Formula & Space group & Functional & Remark & KNbO$_3$–KTaO$_3$ mixing energy (R3m endmembers as reference) [meV atom⁻¹] \\
\hline
K2TaNbO6 & R3m & PBEsol & doubtful: it includes the strain energy of another functional's geometry & 3.904 \\